DFT results

TaFeAs(001) surface in Pnma, No. 62, Fe-terminated, with As beneath
functional: DFT (r2SCAN)
half the trace of the surface stress tensor (tensile positive): 3.3 N/m

tetragonal YC2 in I4/mmm, (001) surface, ending in C over Y
functional: DFT (r2SCAN)
half the trace of the surface stress tensor (tensile positive): 1.9 N/m

YCoGe2(010) surface in Cmcm, No. 63, Ge-terminated, with Y beneath
functional: DFT (r2SCAN)
half the trace of the surface stress tensor (tensile positive): 0.6 N/m

platinum (Pt), (110) face, terminated by half a plane of Pt, with Pt beneath
functional: DFT (r2SCAN)
half the trace of the surface stress tensor (tensile positive): 4.0 N/m